Simulation summary

When an O atom (bonded to 2 Al at 1.68 to 1.70 Å with an angle of 164°; 3.0 Å from the defect's centre; 4.8 Å into the amorphous Al2O3 from the interface) at an O vacancy with added 2 H (charge 0; 2.2 Å into the amorphous Al2O3 from the interface) in a stack of amorphous Al2O3 on amorphous SiO2 is calculated with HSE06 ΔSCF (remark: atoms' shifts narrowly missed their lab check; one small model of the interface), the O 1s core-level shift (CLS) referenced to the same atom in the defect-free cell is -0.09 eV.
We ran r2SCAN ΔSCF on r2SCAN+rVV10 geometries on an O atom (in C12H10Co2O6; bonded to C, and to Zr of the surface) of reacted dicobalt hexacarbonyl tert-butylacetylene (rearranged) on hydroxylated (-111) face of monoclinic-phase ZrO2 bearing 4.5 bridging OH groups per square nanometer (coverage 0.75 per nm²) (remark: not checked against measurements; other products may be lower) and found that its core-level O 1s binding-energy shift (relative to O bonded to C in gaseous CCTBA) is -3.17 eV, its initial-state part of the O 1s shift (relative to O bonded to C in gaseous CCTBA) is -1.74 eV and its final-state (screening) part of the O 1s shift (relative to O bonded to C in gaseous CCTBA) is -1.43 eV.
We ran HSE06 ΔSCF on an O atom (bonded to 3 Zr at 2.00 to 2.58 Å; 2.4 Å from the defect's centre; 5.4 Å into the amorphous ZrO2 from the other interface) at interstitial H (charge -1; 5.2 Å into the amorphous ZrO2 from the interface) in a stack of amorphous ZrO2 on amorphous Al2O3 (remark: atoms' shifts narrowly missed their lab check; one small model of the interface; includes a wider rearrangement of the stack) and found that its O 1s core-electron binding energy shift (ΔCEBE), zeroed at the interior average of the amorphous ZrO2 film without the defect is -0.54 eV.
We ran HSE06 ΔSCF on r2SCAN geometries on an O atom (of a hydroxyl; neighbours Ga at 1.92 Å (which has 4 O), In at 2.24 Å (5 O); H at 0.996 Å; 1.0 Å from the defect) at interstitial H (charge -1; as a hydroxyl; nearest metals Ga at 2.6 Å, In at 2.7 Å, Ga at 2.8 Å, Ga at 2.9 Å and Ga at 3.2 Å) in amorphous In-Ga oxide (In:Ga = 1:5) (remark: a learned potential made the glass; metals trap two of the electrons, and in HSE06 such forms are almost never as stable as charge +1; includes a lasting rearrangement of the glass; without the cell's charged background, about 0.2 eV higher per unit of positive charge) and found that its O 1s core-level binding energy shift relative to the O average in the defect-free film is 0.94 eV.
We ran HSE06 ΔSCF on r2SCAN geometries on a hydroxyl's O at interstitial H (charge -1; with two electrons trapped on metals) in non-crystalline Ga-Zn oxide of metal composition Ga:Zn = 1:2 (remark: a learned potential made the glass; without the cell's charged background, about 0.2 eV higher per unit of positive charge; some sites may ionize in a larger cell; some sites aren't minima in HSE06; most sites include a lasting rearrangement of the glass; most sites are probably less stable than at charge +1) and found that its O 1s BE shift vs. the defect-free film's O mean (average of the 6 sites with 2 Zn as bonded neighbors) is 0.43 eV and its O 1s BE shift vs. the defect-free film's O mean (average of the 8 sites with 3 Zn as bonded neighbors) is 0.97 eV.
We ran HSE06 ΔSCF on r2SCAN geometries on the O atom (of those within 4 Å) whose 1s level changes most at an O vacancy holding one H (charge -1; with two electrons trapped on metals) in amorphous multicomponent oxide with In, Ga and Zn cations in a mole ratio of 2:1:1 (remark: not checked against measurements; a learned potential made the glass; without the cell's charged background, about 0.2 eV higher per unit of positive charge; most sites may ionize in a larger cell; some sites aren't minima in HSE06; some sites include a lasting rearrangement of the glass; most sites are probably less stable than at charge +1) and found that its mean O 1s binding-energy shift of the 3 sites coordinated by 3 In and 1 Zn, referenced to the mean for O in the defect-free film is -0.37 eV and its average O 1s chemical shift for oxygen bonded to 1 In, 1 Ga and 1 Zn (5 sites, relative to the mean oxygen binding energy in the defect-free film) is -0.37 eV.
When an O atom (bonded to 3 Si at 1.75 to 1.81 Å; 2.5 Å from the defect's centre; 0.4 Å into the Si from the interface) at interstitial H (charge +1; 0.1 Å into the amorphous SiO2 from the interface) in a stack of SiO2/Si(110) interface is calculated with PBEsol ΔSCF on HSE06 geometries (remark: atoms' shifts narrowly missed their lab check; one small model of the interface), the O 1s core-level shift (CLS) referenced to the same atom in the defect-free cell is 2.05 eV, the O 1s binding-energy shift excluding final-state screening, vs. the same atom with no defect is 2.37 eV and the core-hole screening contribution to the O 1s shift with respect to the same atom in the absence of the defect is -0.32 eV.
When an O atom (bonded to 4 Hf at 2.17 to 2.24 Å; 3.1 Å from the defect's centre; 2.6 Å into the monoclinic HfO2 from the interface) at an O vacancy (charge -1; spin moment 1 μB; 0.8 Å into the monoclinic HfO2 from the interface) in a stack of monoclinic HfO2(001) on amorphous SiO2 is calculated with r2SCAN ΔSCF on HSE06 geometries (remark: atoms' shifts narrowly missed their lab check; one small model of the interface; the mean of any spin-split line), the O 1s XPS chemical shift from the mean line inside the monoclinic HfO2 layer of the defect-free stack is -0.28 eV.
We ran LAK ΔSCF on r2SCAN geometries on an O atom (neighbours Zn at 1.83 Å (which has 3 O), Zn at 1.87 Å (4 O), Zn at 1.89 Å (4 O)) in non-crystalline Ga-Zn oxide of metal composition Ga:Zn = 2:1 (defect-free, quenched sample 6) (remark: not checked against measurements; a learned potential made the glass) and found that its O 1s core-level binding energy shift relative to the O average in the defect-free film is -1.07 eV.
When an O atom (neighbours In at 2.05 Å (which has 4 O), In at 2.20 Å (6 O), In at 2.45 Å (6 O), In at 2.49 Å (6 O); 2.19 Å from the defect) at an O vacancy (charge +2; the missing O was bonded to 2 In and 2 Zn; nearest metals In at 2.2 Å, Zn at 2.2 Å, In at 2.3 Å, Zn at 2.8 Å and Zn at 3.4 Å) in non-crystalline In-Zn oxide of metal composition In:Zn = 1:2 is calculated with r2SCAN ΔSCF (remark: not checked against measurements; a learned potential made the glass; without the cell's charged background, about 0.2 eV higher per unit of positive charge), the O 1s core-level binding energy shift relative to the O average in the defect-free film is 0.21 eV.
When an O atom (neighbours Ga at 1.82 Å (which has 5 O), Ga at 1.85 Å (4 O), In at 2.47 Å (6 O); 2.35 Å from the defect) at an O vacancy with one H 2.8 Å away (charge -1; as H on metal; the missing O was bonded to 3 In; the metals nearest to the vacant site are In at 1.6 Å, In at 1.8 Å, In at 2.3 Å, In at 3.2 Å and Ga at 3.6 Å) in amorphous In-Ga-Zn oxide (In:Ga:Zn = 3:1:1) is calculated with HSE06 ΔSCF on r2SCAN geometries (remark: not checked against measurements; a learned potential made the glass; it may ionize in a larger cell; metals trap two of the electrons, and in HSE06 such forms are almost never as stable as charge +1; without the cell's charged background, about 0.2 eV higher per unit of positive charge), the O 1s core-level binding energy shift relative to the O average in the defect-free film is -0.15 eV.
When a Mg atom occupying an Al lattice site neighboring an O vacancy in rhombohedral LaAlO3 (charge +1, atom: O with 1 Al at 1.83 Å, 1 Mg at 1.90 Å and 4 La at 2.51 to 2.86 Å, 1.9 Å from the defect) is calculated with PBEsol ΔSCF on r2SCAN geometries (remark: such values missed their lab check), the O 1s binding energy shift with respect to the pristine bulk is -0.09 eV.